PBEsol gives NaHClF [Pmn2₁, orthorhombic] an energy of mixing from NaHF2 and NaHCl2 in the Pnnm structure of 10.06 meV/atom.